According to rev-vdW-DF2, the reaction Mo(CH2CHCH2)Cp(CO)2* → Mo(CH2CHCH2)Cp(CO)* + CO* on Mo(321) precovered with 10.8 H per nm² (1.67 nm² cell) (remark: the saddle has no imaginary mode on a rigid slab) has a length of the breaking Mo-C bond in the transition state of 2.44 Å, a net charge on the adsorbate at the saddle point (Bader partitioning) of -2.21 e and a ΔE_ZPE‡ for the forward reaction of 0.06 eV. At the rev-vdW-DF2 level, the reaction Mo(cyclo[CCHCHCHCHCH])(C6H6)* → Mo(C6H6)* + cyclo[CCHCHCHCHCH]* on Mo/Si-terminated tetragonal MoSi2(110) shows a length of the breaking Mo-C bond in the transition state of 2.99 Å, an abs(ν_imag) at the TS, rigid slab of 97 cm⁻¹, a net charge on the adsorbate at the saddle point (Bader partitioning) of -0.19 e and a ΔE_ZPE‡ for the forward reaction of -0.01 eV.